Formula	Symmetry	Method	Result
MoKRbSe4	#11	r2SCAN+rVV10	formation energy relative to the convex hull 4 meV per atom; cohesive energy 3.62 eV/atom; calculated density 4.03 g/cc
TaLi3O4	#13	r2SCAN + spin-orbit coupling	spin-splitting energy ΔE (VB) 0.00 meV; spin-splitting parameter α of the valence band 0.00 eV Å; spin splitting ΔCB 0.00 meV; spin-splitting strength α in the conduction band 0.00 eV Å